c-elemental silicon, Bi-Se pair (Bi_{Si}–Se_{Si}), charge 0, spin 1/2, about C3v symmetry, nucleus: Bi with 3 Si at 2.62 to 2.63 Å and 1 Se at 3.16 Å, part of the defect, 3.86 Å from the atom with the most spin; DD-PBE0 on HSE06 geometries (remark: probably depends on the cell's size; rough, as it's sensitive to the k-mesh; the isotropic part lacks core polarization); ²⁰⁹Bi isotropic hyperfine parameter a: 234 MHz; b for ²⁰⁹Bi (A∥ = a + 2b): 1.16 MHz